compound & space group & functional & enthalpy of formation [eV/atom] & observed \\
\hline
GeNbO₄ & Cc & r2SCAN & -2.32 & - \\
As₅Mo₃ & C2/m & r2SCAN+rVV10 & -0.28 & - \\
F₇FeNi₂ & P-1 & r2SCAN+U & -2.43 & - \\
AgAlV₂ & I4/mmm & r2SCAN & 0.10 & - \\
ScNiSi2 & Cmcm & r2SCAN & -0.77 & - \\
Mg₃O₁₂Sc₂Si₃ & Ia-3d & r2SCAN & -3.19 & - \\
guanajuatite (Bi₂Se₃) & - & r2SCAN+D4 & -0.43 & Bi2Se3 (R-3m): formation enthalpy = -139.95 kJ/mol \\
Al₂Au₂FeLi & P-3m1 & r2SCAN & -0.35 & - \\